ZnCuAg<sub>2</sub> (space group P4mm) by HSE06 → enthalpy of formation -0.02 eV/atom
ZrMg<sub>2</sub>O<sub>4</sub> (space group Pbam) by r²SCAN → ρ<sub>calc</sub> 4.221 g/cm3, average distance from each atom to its closest neighbor 2.036 Å, cell length a 5.149 Å, unit-cell parameter b 9.993 Å, lattice parameter c 3.117 Å, Mg-site bond length averaged over the 6 nearest neighbours 2.157 Å
CoTe<sub>5</sub> (space group P2/m), at 2 gigapascals by GGA-PBEsol → maximum first-shell bond length around tellurium 3.135 Å, volume change -3.695 %
GeSnO<sub>3</sub> (space group R-3c) by MACE-MPA-0 (machine-learned potential) → V/N 12.9 Å^3/atom
Ga4SiGeSe2 (space group I-4) by r2SCAN+D3(BJ) → enthalpy of formation -0.32 eV/atom
InGa<sub>3</sub>P<sub>3</sub>Sb (space group Amm2) by WC (remark: doubtful: the gap is so narrow that the bands may be inverted) → effective mass of electrons 0.06 m_0
BaSbO<sub>3</sub> (space group P-1) by LDA (remark: doubtful) → effective mass of electrons 0.28 m_0
WRh (space group Pmma) by GGA-PBEsol → lowest zone-center optical phonon frequency (negative if imaginary) 88.91 1/cm, electron-phonon mass enhancement parameter λ 0.486, electron mean free path (EMFP) at 300 K 7.061 nm
Cr5Pt (space group Cmmm) by GGA-PBEsol (remark: doubtful) → bulk elastic modulus 204 GPa
Mg3Hf2ZrO9 (space group Cmmm) by GGA-PBEsol → computed minimum direct band gap 0.938 eV
RuNiCaSi<sub>2</sub> (space group I-4m2), using the CaPdRuSi<sub>2</sub> cell parameters by r2SCAN-L → D(E) averaged from about 0.2 eV below to about 0.2 eV above E<sub>F</sub> 0.486 states/eV per atom
Li<sub>2</sub>KSb (space group R-3m) by GGA-PBEsol → C<sub>13</sub> 1.97 GPa, C<sub>33</sub> 21.41 GPa, C<sub>44</sub> 6.84 GPa, Poisson's ratio (Voigt–Reuss–Hill average) 0.181, aggregate compressional wave velocity V<sub>P</sub> 3.679 km/s, v<sub>t</sub> (polycrystal) 2.297 km/s
InSc<sub>3</sub>O<sub>6</sub> (space group R-3) by GGA-PBEsol → V/N 12.2 Å^3/atom
InAl3Sb4 (space group P-43m), at 2 GPa by r²SCAN → computed minimum direct band gap 1.186 eV
CuGaC4P2N2 (space group Cmm2) by r2SCAN+D3(BJ)-ATM (remark: doubtful: it relaxed to a cell whose proportions differ from the given one's by over 8%) → effective mass of electrons 1.75 m_0
WNa<sub>3</sub>O<sub>3</sub>F<sub>3</sub> (space group R3) by HSE06 → V/N 13.5 Å^3/atom
BeHgZnSe3 (space group Imm2) by r²SCAN → effective mass of electrons 0.12 m_0
TiKO<sub>3</sub> (space group C2/m) by r²SCAN → V/N 12.3 Å^3/atom
Cu<sub>2</sub>Sr<sub>2</sub>GeSi (space group P4mm) by HSE06 → computed band-gap energy 0.00 eV
SnGeSi4 (space group I-4m2), +3.6% shear strain between [110] and [001] by r²SCAN → average distance from each atom to its closest neighbor 2.403 Å, shortest Sn–neighbor distance in the first coordination shell 2.542 Å, maximum first-shell bond length around tin 2.568 Å
Al<sub>2</sub>GaIn<sub>2</sub>N<sub>5</sub> (space group R3m), +2% axial strain along [1-100] at fixed cross-section by GGA-PBEsol (remark: doubtful) → ε(0) 11.5
Hf2ZrGa3 (space group Cmmm), +1.5% biaxial strain in the (001) plane by r²SCAN → computed band-gap energy 0.00 eV
Bi<sub>2</sub>Na (space group Fd-3m) by MACE-MPA-0 (machine-learned potential) → lowest zone-center optical phonon frequency (negative if imaginary) -27.81 1/cm
AgLuMg<sub>2</sub> (space group F-43m) by r²SCAN → room-temperature resistivity 17.7 uOhm cm
A15 Mo3Sn (space group Pm-3n) by optB88-vdW → D(E) averaged from about 0.4 eV below to about 0.4 eV above E<sub>F</sub> 0.622 states/eV per atom
Li<sub>2</sub>RbSb (space group R3m) by GGA-PBEsol → lowest zone-center optical phonon frequency (negative if imaginary) 41.11 1/cm, average lattice thermal conductivity at 300 K 1.640 W m⁻¹ K⁻¹, lattice thermal conductivity κ<sub>⊥</sub> (normal to c) at 300 K 1.915 W m⁻¹ K⁻¹, c-axis phonon thermal conductivity κ<sub>ph</sub> at T = 300 K 1.090 W m⁻¹ K⁻¹, Tr(κ<sub>L</sub>)/3 at 300 K with zero isotopic mass variance 1.656 W m⁻¹ K⁻¹
SeS<sub>2</sub> (space group C2), +1.5% axial strain along [010] at fixed cross-section by PBEsol+D3 → computed minimum direct band gap 1.747 eV
Ni3FeAl4 (space group P4/mmm) by HSE12s → computed band-gap energy 0.00 eV
Al<sub>4</sub>Pt<sub>2</sub>Ru (space group R-3m), ε_[0001] = +1%, uniaxial by r²SCAN → average Poisson strain -0.263 %
AlGa<sub>3</sub>P<sub>4</sub> (space group Pm) by MACE-MPA-0 (machine-learned potential) → V/N 21.0 Å^3/atom
ScCsS<sub>2</sub> (space group C2/c) by HSE06 → computed minimum direct band gap 3.730 eV
Ta2WNb (space group F-43m) by PET-OMAD-S (machine-learned potential) → V/N 17.0 Å^3/atom